{"formula": "CsMnCl3·2H2O", "sg": "Pcca", "xc": "r²SCAN+U", "elastic constant (C11) [GPa]": 53.1, "elastic constant (C12) [GPa]": 10.4, "elastic constant (C13) [GPa]": 15.4, "elastic constant (C22) [GPa]": 25.5, "elastic constant (C23) [GPa]": 9.5, "elastic constant (C33) [GPa]": 35.0}